Computed values

## rock-salt LiCl, at 4.5 gigapascals
PBE0 results
computed band gap: 9.24 eV
experiment: LiCl (rock salt, Fm-3m) at ambient pressure: band gap = 9.4 eV (mostly low-temperature values)

## SnSiO4 (I41/a, No. 88)
PBE0@PBE results
computed band gap: 4.20 eV